DFT results

r2SCAN meta-GGA predicts that a neutral copper-on-aluminum antisite defect in Al₂Cu₃Y (No. 63) (24-atom host supercell) has a mean outward shift of the defect site's first shell of neighbours of -0.019 Å and a largest shift of a host atom of 0.082 Å. HSE06 hybrid DFT gives a neutral tellurium-on-cadmium antisite defect (site 1 of 2) in ZnHgCd₄Te₆ (No. 146) (24-atom host supercell) a mean outward shift of the defect site's first shell of neighbours of 0.141 Å and a largest shift of a host atom of 0.360 Å. GGA-PBEsol predicts that a neutral Cs vacancy in Cs2KTiF6 (Fm-3m) (30-atom cell) has a mean outward shift of the defect site's first shell of neighbours of 0.096 Å and a largest shift of a host atom of 0.153 Å. r2SCAN meta-GGA gives a neutral phosphorus-on-nitrogen antisite defect (site 2 of 2) in In₆N₂PAs₃ (No. 1) (24-atom host supercell) a mean outward shift of the defect site's first shell of neighbours of 0.259 Å and a largest shift of a host atom of 0.415 Å. r2SCAN meta-GGA gives a neutral gallium monovacancy in GaCuRhTa (No. 216) (32-atom host supercell) a mean outward shift of the defect site's first shell of neighbours of -0.521 Å and a largest shift of a host atom of 1.088 Å. r2SCAN meta-GGA predicts that a neutral zirconium-on-vanadium antisite defect (next to 8 Si, 2 Ti and 2 V) in V₂Ti₃ZrSi₆ (No. 6) (24-atom host supercell) has a mean outward shift of the defect site's first shell of neighbours of 0.072 Å and a largest shift of a host atom of 0.184 Å. r2SCAN meta-GGA predicts that a neutral Ge vacancy (site 7 of 7) in Sn2Si5Ge7 (P1) (28-atom cell) has a mean outward shift of the defect site's first shell of neighbours of -0.422 Å and a largest shift of a host atom of 1.273 Å. r2SCAN meta-GGA predicts that a neutral selenium monovacancy in Y₈GeSe₃S₃ (No. 166) (30-atom host supercell) has a mean outward shift of the defect site's first shell of neighbours of -0.052 Å and a largest shift of a host atom of 0.071 Å. rVV10 predicts that a neutral sulfur monovacancy in BSF (No. 38) (24-atom host supercell) has a mean outward shift of the defect site's first shell of neighbours of -0.403 Å and a largest shift of a host atom of 0.489 Å. r2SCAN meta-GGA gives a neutral iron monovacancy (site 1 of 4) in ordered W₀.₂₅Mo₀.₇₅Fe₂ (No. 156) (36-atom host supercell) a mean outward shift of the defect site's first shell of neighbours of -0.136 Å and a largest shift of a host atom of 0.149 Å. r2SCAN meta-GGA gives a neutral Ir vacancy in IrRh7 (Fm-3m) (32-atom cell) a mean outward shift of the defect site's first shell of neighbours of -0.008 Å and a largest shift of a host atom of 0.008 Å. r2SCAN meta-GGA gives a neutral lithium monovacancy in ThLi₂Cs₂Se₄ (No. 12) (27-atom host supercell) a mean outward shift of the defect site's first shell of neighbours of 0.066 Å and a largest shift of a host atom of 0.122 Å.